Calculated properties

When Fe2Co (P-3m1) (-3% equibiaxial strain in (0001)) is calculated with HSE, the magnetic moment per atom is 2.53 μ_B/atom.

When AgCuAl2S2Te2 (C2) is calculated with r²SCAN, the orientationally averaged effective hole mass (harmonic average) is 0.765 m₀.

We ran HSE on TaNbTe2 (P-62m) and found that its bulk modulus is 142 GPa.

When Ga3AlAsSb2P (Pm) is calculated with AM05 (remark: doubtful), the orientationally averaged effective hole mass (harmonic average) is 0.271 m₀.

We ran PET-OMat-S (machine-learned potential) on zinc-blende CdS (F-43m) ([001] axis strained uniaxially by +1%) and found that its E_strained − E_unstrained is 0.284 meV atom⁻¹ and its uniaxial stress (+ tensile, − compressive) is 0.331 GPa.

We ran HSE on Ti2Hf3CN4 (P-6m2) and found that its near-Fermi-level density of states (DOS, window half-width ≈ 0.2 eV) is 0.501 states/eV per atom.

We ran GGA-PBEsol on Sc2S (P4/nmm) (-0.75% equibiaxial strain in (100)) and found that its near-Fermi-level density of states (DOS, window half-width ≈ 0.2 eV) is 0.824 states/eV per atom, its E_strained − E_unstrained is 0.738 meV atom⁻¹ and its avg. in-plane stress (+ = tension) is -0.877 GPa.

We ran r²SCAN on Al2AsSb (I-42d) (+1.2% biaxial strain in the (001) plane) and found that its volume is 26.3 Å^3/atom.

We ran GGA-PBEsol on Au3VSe4 (P-43m) (biaxially strained by +1.5% in the (110) plane, cell otherwise fixed) (remark: without LO-TO splitting) and found that its ω_max(Γ) is 283 1/cm.

We ran AM05 on SrAu4Sb (F-43m) and found that its volume is 20.9 Å^3/atom.

We ran r²SCAN on Ca2AuPd (P4/mmm) and found that its calculated density is 7.031 g/cm3, its mean nearest-neighbour (NN) spacing is 3.087 Å, its a-axis lattice constant is 5.022 Å, its unit-cell edge length c is 3.592 Å and its mean distance between the palladium site and the 8 closest atoms is 3.087 Å.

When Ca4As2BrI (R-3m) is calculated with GGA-PBEsol, the lowest zone-center optical phonon frequency (negative if imaginary) is 44.10 1/cm, the average high-frequency dielectric constant is 6.407, the directionally averaged long-wavelength refractive index is 2.531 and the optical birefringence (extraordinary minus ordinary) is -0.167.

We ran PET-OMAD-S+D3(BJ) (machine-learned potential) on Ga5PAs4 (R3m) and found that its formation energy from the elements is -0.28 eV per atom.

We ran r²SCAN on CdMg5S4Te2 (P3m1) (remark: without LO-TO splitting) and found that its ω_max(Γ) is 386 1/cm.

When Y3BiS4Se2 (Pm) is calculated with GLLB-SC, the electron effective mass m* is 0.68 m₀.

When Sc2Ga3N5 (Imm2) is calculated with optB88-vdW (remark: doubtful), the electron effective mass m* is 0.81 m₀.